Calculated properties

Q: What does DFT-LDA give for the (110) surface of RuB2 (Pmmn) (4.9 Å film)?
A: The density of states within about 0.2 eV of the Fermi level is 0.411 states/eV per atom.